Relaxed structures from a DFT study of V on Ag's site at the 1/2⟨110⟩ edge dislocation in Ag (Fm-3m)

They can include metastable forms and reference structures, such as a clean host or a free molecule. Learned potentials proposed many of the starting structures, and made any amorphous part.

The defect in the dipole's cell (Ag743V, net moment 3 μB), relaxed in PBEsol with the first 500 atoms held:
744
Lattice="44.7243 0 0 0.0742 28.0606 2.4825 0 0 9.93" pbc="T T T"
Ag 2.851 1.278 0.74
Ag 5.831 1.37 0.713
Ag 8.823 1.406 0.7
Ag 11.834 1.407 0.698
Ag 14.84 1.382 0.706
Ag 21.371 8.113 0.733
Ag 38.652 0.923 0.821
Ag 41.619 1.02 0.801
Ag 44.594 1.149 0.772
Ag 2.205 8.219 0.763
Ag 18.615 8.267 0.823
Ag 4.942 8.344 0.886
Ag 15.89 8.344 0.969
Ag 7.666 8.354 1.034
Ag 10.408 8.318 1.119
Ag 13.159 8.323 1.093
Ag 7.291 3.689 1.427
Ag 10.323 3.689 1.405
Ag 13.361 3.683 1.412
Ag 16.388 3.652 1.448
Ag 1.283 3.509 1.516
Ag 19.396 3.549 1.497
Ag 4.277 3.631 1.471
Ag 28.517 10.221 1.529
Ag 31.339 10.193 1.513
Ag 34.165 10.188 1.512
Ag 36.99 10.206 1.524
Ag 39.812 10.262 1.542
Ag 34.188 3.17 1.587
Ag 37.128 3.201 1.586
Ag 40.073 3.27 1.574
Ag 43.03 3.377 1.551
Ag 25.702 10.288 1.553
Ag 22.903 10.407 1.585
Ag 42.62 10.367 1.566
Ag 0.684 10.513 1.605
Ag 20.121 10.562 1.635
Ag 39.712 17.345 1.584
Ag 3.462 10.659 1.667
Ag 6.243 10.733 1.748
Ag 17.342 10.686 1.708
Ag 42.49 17.479 1.653
Ag 0.55 17.631 1.697
Ag 3.353 17.748 1.724
Ag 6.171 17.817 1.743
Ag 14.646 17.824 1.748
Ag 9.02 10.729 1.817
Ag 11.79 10.718 1.832
Ag 14.562 10.723 1.789
Ag 8.997 17.844 1.758
Ag 11.822 17.844 1.761
Ag 8.808 5.973 2.09
Ag 11.844 5.965 2.076
Ag 14.892 5.957 2.115
Ag 17.975 5.896 2.209
Ag 5.738 5.956 2.161
Ag 41.464 5.625 2.344
Ag 23.972 5.651 2.331
Ag 44.409 5.737 2.311
Ag 21.005 5.773 2.288
Ag 2.676 5.865 2.253
Ag 38.246 19.675 2.345
Ag 29.819 5.511 2.363
Ag 32.726 5.492 2.366
Ag 35.631 5.503 2.367
Ag 38.542 5.545 2.361
Ag 26.904 5.562 2.354
Ag 35.565 12.558 2.35
Ag 38.371 12.588 2.378
Ag 41.173 12.672 2.41
Ag 43.964 12.809 2.443
Ag 7.437 27.154 2.445
Ag 10.408 27.176 2.444
Ag 13.383 27.163 2.445
Ag 2.026 12.96 2.481
Ag 18.78 12.996 2.5
Ag 4.818 13.067 2.527
Ag 40.976 19.775 2.482
Ag 40.269 26.726 2.541
Ag 43.249 26.849 2.509
Ag 1.503 26.981 2.479
Ag 4.472 27.089 2.455
Ag 7.614 13.105 2.576
Ag 10.404 13.104 2.605
Ag 13.193 13.098 2.594
Ag 15.985 13.076 2.55
Ag 43.745 19.926 2.555
Ag 1.839 20.052 2.575
Ag 4.688 20.14 2.578
Ag 7.549 20.188 2.581
Ag 10.413 20.203 2.584
Ag 13.275 20.193 2.583
Ag 37.287 26.649 2.564
Ag 1.36 1.215 3.238
Ag 4.34 1.331 3.207
Ag 7.325 1.394 3.187
Ag 10.328 1.41 3.181
Ag 13.339 1.399 3.183
Ag 16.335 1.353 3.197
Ag 31.307 7.837 3.17
Ag 34.17 7.833 3.171
Ag 25.595 7.933 3.179
Ag 28.447 7.867 3.174
Ag 37.033 7.854 3.174
Ag 39.893 7.911 3.177
Ag 22.768 8.042 3.195
Ag 42.737 8.008 3.181
Ag 0.821 8.142 3.21
Ag 36.953 14.933 3.188
Ag 39.749 14.986 3.238
Ag 37.169 0.891 3.308
Ag 40.134 0.966 3.295
Ag 43.105 1.082 3.269
Ag 19.987 8.192 3.252
Ag 3.578 8.291 3.299
Ag 42.539 15.107 3.282
Ag 0.601 15.26 3.319
Ag 17.251 8.322 3.375
Ag 6.304 8.363 3.445
Ag 3.395 15.386 3.351
Ag 6.198 15.457 3.383
Ag 9.004 15.478 3.409
Ag 11.808 15.476 3.415
Ag 14.612 15.46 3.395
Ag 0.195 22.325 3.434
Ag 3.134 22.431 3.405
Ag 6.052 22.502 3.391
Ag 8.961 22.537 3.387
Ag 11.866 22.54 3.388
Ag 14.774 22.515 3.392
Ag 14.527 8.338 3.522
Ag 41.941 22.197 3.485
Ag 9.034 8.334 3.572
Ag 11.785 8.315 3.603
Ag 38.895 22.092 3.571
Ag 5.781 3.67 3.93
Ag 8.806 3.692 3.894
Ag 11.843 3.686 3.887
Ag 14.876 3.675 3.91
Ag 41.549 3.32 4.047
Ag 44.516 3.442 4.017
Ag 2.778 3.575 3.977
Ag 17.894 3.609 3.955
Ag 27.108 10.249 4.022
Ag 29.928 10.204 4.002
Ag 32.752 10.188 3.993
Ag 35.578 10.193 3.999
Ag 38.402 10.228 4.015
Ag 24.3 10.341 4.05
Ag 41.218 10.309 4.035
Ag 38.321 17.31 4.025
Ag 35.658 3.181 4.069
Ag 38.599 3.23 4.064
Ag 44.016 10.436 4.065
Ag 21.511 10.482 4.09
Ag 2.073 10.59 4.115
Ag 41.101 17.405 4.104
Ag 18.733 10.634 4.151
Ag 4.852 10.708 4.189
Ag 15.952 10.715 4.233
Ag 43.88 17.557 4.16
Ag 1.949 17.695 4.195
Ag 4.76 17.789 4.216
Ag 7.584 17.835 4.234
Ag 10.41 17.846 4.244
Ag 13.234 17.837 4.239
Ag 43.327 24.556 4.23
Ag 1.575 24.684 4.197
Ag 4.529 24.784 4.176
Ag 7.472 24.844 4.168
Ag 10.412 24.866 4.168
Ag 13.353 24.854 4.169
Ag 7.633 10.738 4.27
Ag 10.406 10.721 4.314
Ag 13.175 10.72 4.3
Ag 40.337 24.427 4.273
Ag 16.433 5.937 4.64
Ag 7.278 5.972 4.6
Ag 10.327 5.968 4.559
Ag 13.363 5.963 4.571
Ag 19.499 5.839 4.736
Ag 4.199 5.92 4.693
Ag 28.363 5.532 4.842
Ag 31.273 5.498 4.847
Ag 34.178 5.494 4.849
Ag 37.086 5.52 4.848
Ag 25.441 5.602 4.827
Ag 40.001 5.581 4.837
Ag 22.495 5.708 4.795
Ag 42.932 5.678 4.812
Ag 1.173 5.801 4.769
Ag 34.163 12.555 4.823
Ag 36.968 12.568 4.845
Ag 39.773 12.623 4.877
Ag 42.57 12.736 4.909
Ag 0.633 12.886 4.944
Ag 39.609 19.711 4.902
Ag 2.988 27.04 4.948
Ag 5.954 27.127 4.931
Ag 14.869 27.143 4.93
Ag 8.922 27.17 4.926
Ag 11.896 27.174 4.927
Ag 3.421 13.022 4.986
Ag 17.383 13.045 5.007
Ag 6.216 13.094 5.035
Ag 42.354 19.851 5.01
Ag 38.779 26.68 5.037
Ag 41.759 26.784 5.008
Ag 44.739 26.916 4.976
Ag 9.01 13.107 5.078
Ag 11.798 13.101 5.087
Ag 14.588 13.092 5.058
Ag 0.425 19.994 5.052
Ag 3.261 20.101 5.06
Ag 6.118 20.168 5.062
Ag 8.981 20.199 5.065
Ag 11.844 20.201 5.067
Ag 14.705 20.178 5.064
Ag 44.594 1.149 5.736
Ag 2.851 1.278 5.705
Ag 5.831 1.37 5.678
Ag 8.823 1.406 5.665
Ag 11.834 1.407 5.663
Ag 14.84 1.382 5.671
Ag 29.877 7.848 5.654
Ag 32.739 7.832 5.652
Ag 35.602 7.84 5.655
Ag 27.019 7.895 5.659
Ag 38.464 7.878 5.658
Ag 24.177 7.982 5.667
Ag 41.318 7.954 5.66
Ag 21.371 8.113 5.698
Ag 44.147 8.07 5.673
Ag 2.206 8.219 5.728
Ag 38.352 14.95 5.695
Ag 41.145 15.039 5.744
Ag 38.651 0.923 5.786
Ag 41.619 1.02 5.766
Ag 18.615 8.267 5.788
Ag 43.932 15.184 5.784
Ag 1.997 15.329 5.818
Ag 4.796 15.429 5.849
Ag 4.942 8.344 5.851
Ag 15.89 8.344 5.934
Ag 16.013 15.44 5.86
Ag 7.601 15.472 5.88
Ag 10.407 15.479 5.898
Ag 13.21 15.471 5.89
Ag 43.437 22.262 5.939
Ag 1.668 22.382 5.9
Ag 4.594 22.471 5.879
Ag 7.507 22.523 5.871
Ag 10.414 22.542 5.87
Ag 13.32 22.531 5.872
Ag 7.666 8.354 5.999
Ag 40.428 22.137 6.005
Ag 10.408 8.318 6.084
Ag 13.159 8.323 6.058
Ag 4.277 3.631 6.436
Ag 7.291 3.689 6.392
Ag 10.324 3.689 6.37
Ag 13.361 3.683 6.378
Ag 16.388 3.652 6.413
Ag 40.073 3.27 6.54
Ag 43.03 3.377 6.516
Ag 1.283 3.509 6.481
Ag 19.396 3.549 6.462
Ag 28.517 10.221 6.494
Ag 31.34 10.193 6.478
Ag 34.165 10.188 6.477
Ag 36.99 10.206 6.489
Ag 25.702 10.289 6.518
Ag 39.812 10.262 6.507
Ag 42.62 10.367 6.531
Ag 39.712 17.345 6.549
Ag 34.188 3.17 6.552
Ag 37.128 3.201 6.55
Ag 22.903 10.407 6.55
Ag 0.684 10.512 6.57
Ag 20.121 10.562 6.6
Ag 3.462 10.659 6.632
Ag 42.49 17.479 6.618
Ag 8.942 24.859 6.65
Ag 6.243 10.733 6.713
Ag 17.343 10.687 6.673
Ag 0.55 17.631 6.662
Ag 3.353 17.748 6.689
Ag 6.171 17.817 6.708
Ag 8.997 17.844 6.723
Ag 11.822 17.844 6.725
Ag 14.646 17.824 6.713
Ag 41.834 24.489 6.733
Ag 0.092 24.622 6.695
Ag 3.054 24.738 6.667
Ag 6.001 24.819 6.653
Ag 14.825 24.834 6.654
Ag 11.883 24.864 6.651
Ag 9.02 10.73 6.781
Ag 11.79 10.718 6.797
Ag 14.563 10.723 6.754
Ag 38.835 24.379 6.779
Ag 11.843 5.965 7.041
Ag 5.738 5.956 7.126
Ag 8.807 5.973 7.055
Ag 14.893 5.957 7.08
Ag 2.676 5.865 7.218
Ag 17.974 5.896 7.174
Ag 29.819 5.511 7.328
Ag 32.726 5.492 7.331
Ag 35.631 5.503 7.332
Ag 38.542 5.546 7.326
Ag 26.904 5.562 7.319
Ag 41.464 5.625 7.309
Ag 23.972 5.651 7.296
Ag 44.409 5.737 7.276
Ag 21.005 5.773 7.252
Ag 35.565 12.558 7.314
Ag 38.371 12.589 7.343
Ag 38.246 19.675 7.31
Ag 41.173 12.673 7.375
Ag 43.964 12.809 7.408
Ag 2.026 12.96 7.446
Ag 40.976 19.775 7.447
Ag 1.503 26.981 7.444
Ag 4.472 27.089 7.42
Ag 7.437 27.154 7.41
Ag 10.408 27.176 7.409
Ag 13.383 27.163 7.411
Ag 18.78 12.996 7.465
Ag 4.818 13.067 7.492
Ag 7.614 13.105 7.541
Ag 15.985 13.076 7.515
Ag 43.745 19.926 7.52
Ag 1.839 20.052 7.54
Ag 4.688 20.14 7.543
Ag 7.549 20.188 7.546
Ag 10.413 20.203 7.549
Ag 13.275 20.193 7.548
Ag 37.287 26.649 7.529
Ag 40.269 26.726 7.506
Ag 43.249 26.849 7.474
Ag 10.404 13.104 7.57
Ag 13.192 13.098 7.559
Ag 10.327 1.41 8.146
Ag 13.339 1.398 8.148
Ag 31.307 7.837 8.135
Ag 34.17 7.833 8.136
Ag 25.595 7.933 8.144
Ag 28.447 7.867 8.139
Ag 37.033 7.854 8.139
Ag 39.893 7.911 8.141
Ag 42.737 8.008 8.146
Ag 43.105 1.082 8.234
Ag 1.36 1.215 8.203
Ag 4.34 1.331 8.172
Ag 7.325 1.394 8.152
Ag 16.335 1.353 8.162
Ag 22.768 8.043 8.16
Ag 0.821 8.142 8.175
Ag 19.987 8.192 8.217
Ag 36.954 14.932 8.153
Ag 39.749 14.986 8.203
Ag 42.539 15.107 8.247
Ag 37.169 0.891 8.273
Ag 40.134 0.966 8.26
Ag 3.578 8.291 8.264
Ag 17.251 8.322 8.34
Ag 0.601 15.26 8.284
Ag 3.395 15.386 8.316
Ag 6.198 15.457 8.348
Ag 6.304 8.363 8.41
Ag 9.004 15.478 8.374
Ag 11.808 15.476 8.38
Ag 14.612 15.46 8.36
Ag 41.941 22.198 8.45
Ag 0.196 22.325 8.399
Ag 3.134 22.43 8.37
Ag 6.052 22.502 8.356
Ag 8.961 22.537 8.352
Ag 11.866 22.54 8.353
Ag 14.774 22.515 8.357
Ag 9.034 8.333 8.537
Ag 14.527 8.338 8.487
Ag 38.895 22.092 8.536
Ag 11.785 8.315 8.568
Ag 2.778 3.575 8.942
Ag 17.894 3.609 8.92
Ag 5.782 3.67 8.895
Ag 8.805 3.692 8.86
Ag 11.843 3.686 8.852
Ag 14.877 3.675 8.874
Ag 35.658 3.181 9.034
Ag 38.599 3.23 9.029
Ag 41.55 3.319 9.012
Ag 44.516 3.442 8.982
Ag 27.108 10.249 8.987
Ag 29.928 10.204 8.967
Ag 32.752 10.188 8.958
Ag 35.578 10.193 8.964
Ag 38.402 10.228 8.98
Ag 24.3 10.341 9.015
Ag 41.218 10.309 9
Ag 44.016 10.436 9.03
Ag 38.321 17.309 8.989
Ag 21.51 10.483 9.055
Ag 2.073 10.59 9.08
Ag 18.732 10.634 9.116
Ag 41.101 17.405 9.068
Ag 43.88 17.557 9.124
Ag 4.529 24.783 9.141
Ag 7.472 24.844 9.133
Ag 10.413 24.866 9.133
Ag 13.353 24.854 9.134
Ag 4.852 10.708 9.154
Ag 7.633 10.737 9.235
Ag 15.952 10.715 9.198
Ag 1.949 17.695 9.159
Ag 4.761 17.789 9.18
Ag 7.584 17.835 9.198
Ag 10.41 17.847 9.208
Ag 13.234 17.837 9.203
Ag 40.337 24.427 9.238
Ag 43.327 24.556 9.195
Ag 1.575 24.684 9.162
Ag 10.405 10.721 9.279
Ag 13.175 10.721 9.265
Ag 10.328 5.968 9.524
Ag 13.363 5.963 9.535
Ag 16.434 5.937 9.606
Ag 7.278 5.973 9.566
Ag 1.173 5.801 9.734
Ag 19.5 5.839 9.701
Ag 4.199 5.92 9.658
Ag 28.363 5.532 9.807
Ag 31.273 5.498 9.812
Ag 34.178 5.494 9.814
Ag 37.086 5.52 9.813
Ag 25.441 5.602 9.792
Ag 40.001 5.581 9.802
Ag 22.495 5.708 9.76
Ag 42.932 5.678 9.777
Ag 34.163 12.555 9.788
Ag 36.968 12.568 9.81
Ag 39.773 12.623 9.842
Ag 42.57 12.736 9.874
Ag 0.633 12.886 9.909
Ag 39.609 19.711 9.866
Ag 44.739 26.916 9.94
Ag 2.988 27.04 9.912
Ag 5.954 27.127 9.895
Ag 14.869 27.143 9.894
Ag 8.921 27.17 9.89
Ag 11.896 27.174 9.892
Ag 3.421 13.022 9.951
Ag 17.383 13.045 9.972
Ag 6.216 13.094 10
Ag 9.01 13.106 10.043
Ag 14.588 13.092 10.023
Ag 42.354 19.851 9.974
Ag 0.425 19.994 10.016
Ag 3.261 20.101 10.024
Ag 6.118 20.168 10.026
Ag 8.981 20.199 10.029
Ag 11.844 20.201 10.031
Ag 14.705 20.178 10.028
Ag 38.779 26.68 10.001
Ag 41.759 26.784 9.972
Ag 11.798 13.101 10.052
Ag 29.877 7.848 10.619
Ag 32.739 7.832 10.617
Ag 35.602 7.84 10.62
Ag 27.019 7.895 10.624
Ag 38.464 7.878 10.623
Ag 24.177 7.982 10.632
Ag 41.318 7.954 10.625
Ag 44.147 8.07 10.638
Ag 38.352 14.95 10.66
Ag 41.145 15.039 10.708
Ag 43.932 15.184 10.748
Ag 1.997 15.329 10.782
Ag 4.796 15.429 10.813
Ag 16.014 15.439 10.824
Ag 7.601 15.472 10.844
Ag 4.595 22.471 10.843
Ag 7.507 22.523 10.835
Ag 10.414 22.542 10.834
Ag 13.32 22.531 10.836
Ag 10.406 15.479 10.862
Ag 13.21 15.471 10.854
Ag 43.437 22.262 10.903
Ag 1.668 22.382 10.864
Ag 40.428 22.137 10.969
Ag 3.054 24.739 11.631
Ag 6.002 24.819 11.617
Ag 14.825 24.834 11.618
Ag 8.943 24.859 11.614
Ag 11.883 24.864 11.615
Ag 38.835 24.379 11.743
Ag 41.834 24.489 11.697
Ag 0.092 24.622 11.659
Ag 17.828 1.309 0.728
Ag 26.768 0.944 0.817
Ag 29.737 0.879 0.826
Ag 32.712 0.857 0.827
Ag 35.686 0.87 0.828
Ag 23.796 1.051 0.794
Ag 20.813 1.186 0.761
Ag 22.385 3.412 1.539
Ag 28.304 3.214 1.582
Ag 31.247 3.174 1.585
Ag 25.353 3.294 1.567
Ag 25.833 17.374 1.585
Ag 23.057 17.519 1.654
Ag 20.269 17.665 1.697
Ag 17.465 17.769 1.726
Ag 32.772 19.72 2.148
Ag 30.026 19.702 2.203
Ag 35.52 19.691 2.203
Ag 32.762 12.556 2.338
Ag 27.302 19.71 2.342
Ag 27.155 12.612 2.386
Ag 29.958 12.569 2.353
Ag 24.357 12.708 2.421
Ag 21.568 12.853 2.458
Ag 24.58 19.818 2.488
Ag 25.291 26.751 2.537
Ag 22.308 26.883 2.503
Ag 19.327 27.014 2.47
Ag 16.354 27.111 2.452
Ag 21.806 19.961 2.553
Ag 18.984 20.08 2.573
Ag 16.135 20.155 2.58
Ag 31.275 26.629 2.572
Ag 34.288 26.624 2.571
Ag 28.275 26.663 2.561
Ag 19.32 1.252 3.226
Ag 31.374 14.934 3.153
Ag 34.161 14.929 3.152
Ag 25.788 15.015 3.243
Ag 28.582 14.951 3.191
Ag 28.253 0.905 3.306
Ag 31.226 0.866 3.309
Ag 34.2 0.859 3.31
Ag 25.283 0.992 3.29
Ag 22.303 1.121 3.261
Ag 22.999 15.147 3.286
Ag 20.212 15.298 3.324
Ag 17.415 15.407 3.36
Ag 20.631 22.358 3.432
Ag 17.692 22.455 3.404
Ag 23.631 22.234 3.488
V 26.649 22.102 3.564
Ag 29.707 22.076 3.641
Ag 32.776 22.068 3.676
Ag 35.818 22.06 3.652
Ag 32.771 17.315 3.919
Ag 35.542 17.3 3.948
Ag 23.872 3.349 4.037
Ag 20.891 3.482 4.003
Ag 27.222 17.338 4.025
Ag 30 17.312 3.951
Ag 29.776 3.189 4.066
Ag 32.719 3.168 4.069
Ag 26.83 3.25 4.057
Ag 24.444 17.44 4.105
Ag 21.665 17.595 4.159
Ag 18.869 17.723 4.195
Ag 16.056 17.802 4.22
Ag 22.227 24.59 4.226
Ag 19.254 24.715 4.192
Ag 16.298 24.804 4.174
Ag 31.256 24.346 4.344
Ag 34.297 24.342 4.345
Ag 25.235 24.445 4.265
Ag 28.213 24.355 4.309
Ag 37.328 24.351 4.317
Ag 31.395 19.714 4.644
Ag 34.149 19.71 4.644
Ag 28.656 19.702 4.746
Ag 31.36 12.56 4.824
Ag 36.885 19.673 4.751
Ag 28.556 12.585 4.85
Ag 25.754 12.652 4.886
Ag 22.961 12.777 4.921
Ag 25.942 19.745 4.905
Ag 17.84 27.068 4.941
Ag 20.174 12.929 4.96
Ag 23.195 19.886 5.009
Ag 20.4 20.026 5.048
Ag 26.782 26.702 5.033
Ag 23.798 26.817 5.003
Ag 20.816 26.952 4.968
Ag 17.563 20.123 5.059
Ag 29.772 26.641 5.051
Ag 32.781 26.624 5.055
Ag 35.79 26.631 5.052
Ag 32.767 14.932 5.63
Ag 35.557 14.927 5.649
Ag 20.813 1.186 5.726
Ag 17.828 1.309 5.692
Ag 29.979 14.937 5.651
Ag 27.185 14.974 5.699
Ag 24.392 15.072 5.749
Ag 26.768 0.947 5.781
Ag 29.738 0.881 5.791
Ag 32.712 0.857 5.792
Ag 35.685 0.87 5.792
Ag 23.794 1.053 5.76
Ag 21.605 15.224 5.789
Ag 18.814 15.36 5.824
Ag 22.112 22.296 5.933
Ag 19.158 22.411 5.899
Ag 16.232 22.489 5.879
Ag 25.131 22.17 5.992
Ag 28.172 22.087 6.087
Ag 31.257 22.068 6.148
Ag 37.354 22.066 6.1
Ag 34.294 22.064 6.154
Ag 31.386 17.316 6.409
Ag 34.156 17.309 6.408
Ag 28.304 3.215 6.547
Ag 25.353 3.294 6.533
Ag 22.384 3.414 6.504
Ag 28.613 17.313 6.466
Ag 36.931 17.296 6.465
Ag 31.248 3.175 6.55
Ag 25.831 17.37 6.552
Ag 23.055 17.516 6.617
Ag 20.27 17.665 6.661
Ag 17.464 17.769 6.691
Ag 23.722 24.519 6.726
Ag 20.737 24.656 6.691
Ag 17.774 24.765 6.664
Ag 32.776 24.345 6.831
Ag 35.815 24.342 6.817
Ag 26.719 24.405 6.777
Ag 29.738 24.35 6.814
Ag 32.773 19.719 7.111
Ag 30.026 19.701 7.168
Ag 35.52 19.691 7.169
Ag 29.958 12.569 7.318
Ag 32.761 12.557 7.303
Ag 27.301 19.697 7.311
Ag 27.155 12.611 7.35
Ag 24.356 12.707 7.386
Ag 21.568 12.853 7.423
Ag 24.572 19.81 7.446
Ag 19.326 27.015 7.436
Ag 16.355 27.111 7.416
Ag 21.803 19.961 7.517
Ag 18.984 20.08 7.539
Ag 16.135 20.155 7.544
Ag 31.274 26.629 7.535
Ag 34.287 26.623 7.537
Ag 28.275 26.665 7.528
Ag 25.29 26.754 7.502
Ag 22.307 26.884 7.467
Ag 31.374 14.935 8.118
Ag 34.162 14.929 8.117
Ag 22.304 1.118 8.226
Ag 19.32 1.252 8.191
Ag 28.582 14.948 8.157
Ag 25.788 15.011 8.209
Ag 28.252 0.905 8.27
Ag 31.225 0.865 8.275
Ag 34.2 0.859 8.275
Ag 25.283 0.992 8.254
Ag 22.999 15.147 8.252
Ag 20.212 15.298 8.289
Ag 17.415 15.407 8.324
Ag 23.609 22.231 8.449
Ag 20.632 22.358 8.397
Ag 17.693 22.455 8.369
Ag 26.654 22.116 8.53
Ag 29.734 22.072 8.613
Ag 32.775 22.068 8.642
Ag 35.818 22.06 8.617
Ag 30.001 17.312 8.915
Ag 32.772 17.316 8.884
Ag 35.542 17.3 8.913
Ag 26.83 3.249 9.024
Ag 29.776 3.189 9.032
Ag 32.718 3.168 9.034
Ag 23.872 3.348 9.002
Ag 20.892 3.481 8.967
Ag 27.223 17.333 8.991
Ag 24.443 17.439 9.07
Ag 21.664 17.594 9.125
Ag 16.298 24.805 9.14
Ag 18.869 17.723 9.16
Ag 16.057 17.801 9.185
Ag 25.219 24.456 9.236
Ag 22.229 24.589 9.19
Ag 19.253 24.716 9.158
Ag 31.257 24.347 9.309
Ag 34.297 24.342 9.31
Ag 28.226 24.368 9.283
Ag 37.328 24.351 9.283
Ag 31.398 19.716 9.609
Ag 34.149 19.71 9.609
Ag 28.662 19.692 9.715
Ag 36.885 19.673 9.716
Ag 28.556 12.584 9.816
Ag 31.361 12.56 9.789
Ag 25.754 12.65 9.852
Ag 22.961 12.776 9.887
Ag 20.174 12.93 9.925
Ag 25.939 19.736 9.866
Ag 20.816 26.951 9.933
Ag 17.839 27.069 9.907
Ag 23.195 19.886 9.974
Ag 20.399 20.026 10.014
Ag 17.562 20.123 10.024
Ag 29.772 26.642 10.016
Ag 32.781 26.623 10.02
Ag 35.79 26.631 10.017
Ag 26.782 26.704 9.997
Ag 23.799 26.816 9.968
Ag 29.98 14.935 10.615
Ag 32.768 14.933 10.595
Ag 35.557 14.927 10.613
Ag 27.184 14.973 10.664
Ag 24.392 15.074 10.713
Ag 21.606 15.224 10.754
Ag 18.815 15.36 10.789
Ag 16.232 22.489 10.844
Ag 22.117 22.296 10.906
Ag 19.16 22.411 10.863
Ag 25.146 22.166 10.975
Ag 28.183 22.084 11.067
Ag 31.259 22.069 11.121
Ag 34.294 22.064 11.118
Ag 37.354 22.066 11.065
Ag 28.614 17.31 11.43
Ag 31.386 17.316 11.375
Ag 34.156 17.31 11.374
Ag 36.931 17.296 11.43
Ag 17.775 24.765 11.63
Ag 23.722 24.519 11.694
Ag 20.74 24.655 11.654
Ag 32.777 24.345 11.796
Ag 35.814 24.342 11.783
Ag 26.724 24.394 11.757
Ag 29.74 24.352 11.78
